Simulation summary

Ti$_{2}$PtAl$_{5}$ in Cmmm / HSE (remark: doubtful: it includes the strain energy of another functional's geometry) / E$_{form}$: -0.71 eV/atom
Ta$_{3}$NbW$_{2}$ in P4/mmm / RPA@r2SCAN / E$_{form}$: -0.05 eV/atom
KCdAs in P4/nmm / vdW-DF3-opt2 (remark: doubtful: it includes the strain energy of another functional's geometry) / E$_{form}$: -0.45 eV/atom
V$_{2}$Ga in I4/mmm / HSE / E$_{form}$: -0.29 eV/atom
Cs2MoF5 in P4/mmm / GGA-PBEsol (remark: not the ground state) / E$_{form}$: -2.55 eV/atom
AgGaCl$_{3}$Br in P1 / LDA / E$_{form}$: -1.01 eV/atom
CaReF$_{6}$ in R$\bar{3}$ / SevenNet-0+D3(BJ) (machine-learned potential) / E$_{form}$: -2.70 eV/atom
Hg2GePbBi4 in I-4 / r2SCAN+SOC / E$_{form}$: 0.13 eV/atom
Ba$_{2}$Cu$_{3}$ in R$\bar{3}$m / GGA-PBEsol / E$_{form}$: 0.10 eV/atom
Ba$_{2}$LaPt$_{3}$Sn$_{3}$ in R32 / HSE / E$_{form}$: -0.90 eV/atom
KRbAl2O4 in I-4 / MACE-MPA-0 (machine-learned potential) / E$_{form}$: -2.68 eV/atom
RbZnAs in P6$_{3}$/mmc / GAM / E$_{form}$: -0.25 eV/atom